Computed values

Crystal, Space group, Case, Functional, Remark, Result
cubic Rh, Fm-3m, "step along [011] on the (100) surface, one atomic layer in height, derived from (7 -1 1) without reconstruction, steps separated by terraces of width 9.3 Å", PBEsol, the same calculation in r2SCAN+rVV10 missed its lab check, ledge formation energy per edge repeat unit 224 meV; E_step per unit length 83.8 meV/Å
cubic RuAl, Pm-3m, "step along [011] on the Al-ended (100) surface, unreconstructed, one layer high, from the vicinal (3 -1 1) surface with terraces 6.3 Å wide, third lowest-energy edge termination in PBEsol at midway chemical potentials, whose least coordinated atom is Al with 7 neighbours, with 1 fewer Al atom per period than the crystal and its terraces would have", RPBE on rescaled PBEsol geometries, the same calculation in r2SCAN+rVV10 missed its lab check, step-edge formation energy per repeat (Δμ at the centre of the window between the elemental limits) 1997 meV; step formation energy β per unit length (chemical potentials halfway between the elemental limits) 467.6 meV/Å; ledge energy per edge period in equilibrium with a pure ruthenium reservoir 1368 meV; ledge energy per edge period in equilibrium with a pure aluminum reservoir 2627 meV
Ir, Fm-3m, "B step (close-packed, with a triangular microfacet) on the (111) surface, unreconstructed, one layer high, from the vicinal (331) surface with terraces 5.5 Å wide", RPBE on rescaled PBEsol geometries, the same calculation in r2SCAN+rVV10 missed its lab check, ledge formation energy per edge repeat unit 549 meV; E_step per unit length 199.7 meV/Å
MoSi2, -, "step along [001] on the (110) surface, C11b structure, unreconstructed, one layer high, from the vicinal (210) surface with terraces 6.8 Å wide", LDA on rescaled PBEsol geometries, the same calculation in r2SCAN+rVV10 missed its lab check, ledge formation energy per edge repeat unit 1371 meV; E_step per unit length 176.0 meV/Å
NiSi₂, -, "A step (close-packed, with a square microfacet) on the (111) surface, CaF2 type, unreconstructed, intact Si-Ni-Si terrace layer, step height 1 layer, vicinal plane (223), terrace width 15.4 Å, 3rd lowest-energy edge (PBEsol, midpoint μ), min. CN = 4 at Ni, ΔN_Si = −1 per period vs. bulk + terraces", LDA on rescaled PBEsol geometries, the same calculation in r2SCAN+rVV10 missed its lab check, step-edge formation energy per repeat (Δμ at the centre of the window between the elemental limits) 1131 meV; step formation energy β per unit length (chemical potentials halfway between the elemental limits) 298.2 meV/Å; ledge energy per edge period in equilibrium with a pure nickel reservoir 786 meV; ledge energy per edge period in equilibrium with a pure silicon reservoir 1476 meV
cubic Mo, Im-3m, "step along [1-11] on the (110) surface, one atomic layer in height, derived from (5 4 -1) without reconstruction, steps separated by terraces of width 11.5 Å", LDA on rescaled PBEsol geometries, the same calculation in r2SCAN+rVV10 missed its lab check, ledge formation energy per edge repeat unit 458 meV; E_step per unit length 169.8 meV/Å
Al₃Sc, -, "B step (close-packed, with a triangular microfacet) on the (111) surface, L12 structure, unreconstructed, one layer high, from the vicinal (332) surface with terraces 13.3 Å wide, lowest-energy edge termination in PBEsol at midway chemical potentials, whose least coordinated atom is Al with 7 neighbours, with 0.33 fewer Sc atoms per period than the crystal and its terraces would have", r2SCAN+rVV10 on rescaled PBEsol geometries, this method missed its lab check, step-edge formation energy per repeat (Δμ at the centre of the window between the elemental limits) 636 meV; step formation energy β per unit length (chemical potentials halfway between the elemental limits) 110.3 meV/Å; ledge energy per edge period in equilibrium with a pure aluminum reservoir 311 meV; ledge energy per edge period in equilibrium with a pure scandium reservoir 962 meV
NiAl, Pm-3m, "step along [1-10] on the (110) surface, unreconstructed, one layer high, from the vicinal (5 5 -1) surface with terraces 14.3 Å wide, lowest-energy edge termination in PBEsol at midway chemical potentials, whose least coordinated atom is Al with 7 neighbours, with 0.5 more Al atoms per period than the crystal and its terraces would have", r2SCAN+rVV10 on rescaled PBEsol geometries, this method missed its lab check, step-edge formation energy per repeat (Δμ at the centre of the window between the elemental limits) 487 meV; step formation energy β per unit length (chemical potentials halfway between the elemental limits) 120.6 meV/Å; ledge energy per edge period in equilibrium with a pure nickel reservoir 832 meV; ledge energy per edge period in equilibrium with a pure aluminum reservoir 143 meV
cubic Al, Fm-3m, "A step (close-packed, with a square microfacet) on the (111) surface, one atomic layer in height, derived from (335) without reconstruction, steps separated by terraces of width 9.0 Å", RPBE on rescaled PBEsol geometries, the same calculation in r2SCAN+rVV10 missed its lab check; not converged with the slab's thickness or the k-mesh, ledge formation energy per edge repeat unit 224 meV; E_step per unit length 78.1 meV/Å
WSi₂, -, "step along [3-31] on the (110) surface, C11b structure, unreconstructed, one layer high, from the vicinal (2 1 -3) surface with terraces 3.4 Å wide", RPBE on rescaled PBEsol geometries, the same calculation in r2SCAN+rVV10 missed its lab check, ledge formation energy per edge repeat unit 1107 meV; E_step per unit length 139.6 meV/Å
CoSi₂, -, "A step (close-packed, with a square microfacet) on the (111) surface, CaF2 type, unreconstructed, intact Si-Co-Si terrace layer, step height 1 layer, vicinal plane (223), terrace width 15.2 Å, 3rd lowest-energy edge (PBEsol, midpoint μ), min. CN = 4 at Co, ΔN_Si = −1 per period vs. bulk + terraces", PBEsol, the same calculation in r2SCAN+rVV10 missed its lab check, step-edge formation energy per repeat (Δμ at the centre of the window between the elemental limits) 1543 meV; step formation energy β per unit length (chemical potentials halfway between the elemental limits) 410.6 meV/Å; ledge energy per edge period in equilibrium with a pure cobalt reservoir 1105 meV; ledge energy per edge period in equilibrium with a pure silicon reservoir 1980 meV
cubic TiN, Fm-3m, "A step (close-packed, with a square microfacet) on the N-ended (111) surface, vicinal (112), terrace width = 6.9 Å, step height = 1 layer, unreconstructed, minimum-energy edge termination (PBEsol, midpoint μ), CN_min = 3 (N), N deficit vs bulk + terraces = 0.33 atoms/period", r2SCAN+rVV10 on rescaled PBEsol geometries, this method missed its lab check; the unreconstructed terrace may be unstable against steps, step-edge formation energy per repeat (Δμ at the centre of the window between the elemental limits) -588 meV; step formation energy β per unit length (chemical potentials halfway between the elemental limits) -196.5 meV/Å; ledge energy per edge period in equilibrium with a pure titanium reservoir -1270 meV; ledge energy per edge period in equilibrium with a pure nitrogen reservoir 94 meV
Ru, P63/mmc, "step along [-12-10] (that of faces tilted towards (0001)) on the (10-11) surface, unreconstructed, terrace ending in a close pair of planes, one layer high, from the vicinal (20-23) surface with terraces 10.8 Å wide, lowest-energy edge termination in PBEsol, whose least coordinated atom is Ru with 7 neighbours", RPBE on rescaled PBEsol geometries, "the same calculation in r2SCAN+rVV10 missed its lab check; depends on the convention for the terraces' area, here their perpendicular projection", ledge formation energy per edge repeat unit 309 meV; E_step per unit length 113.3 meV/Å
cubic Ta, Im-3m, "step along [1-10] on the (110) surface, one atomic layer in height, derived from (9 9 -2) without reconstruction, steps separated by terraces of width 14.8 Å", PBEsol, the same calculation in r2SCAN+rVV10 missed its lab check, ledge formation energy per edge repeat unit 912 meV; E_step per unit length 196.5 meV/Å
Cu, Fm-3m, "step along [011] on the (100) surface, unreconstructed, one layer high, from the vicinal (11 -1 1) surface with terraces 13.9 Å wide", PBEsol, the same calculation in r2SCAN+rVV10 missed its lab check, ledge formation energy per edge repeat unit 161 meV; E_step per unit length 63.8 meV/Å
hexagonal Co, P6₃/mmc, "open step along [1-100] on the (0001) surface, stepped (1 1 -2 10) face without reconstruction, monolayer steps, 6.1 Å terrace width, two alternating step edges averaged", r2SCAN+rVV10 on rescaled PBEsol geometries, this method missed its lab check, ledge formation energy per edge repeat unit 839 meV; E_step per unit length 196.4 meV/Å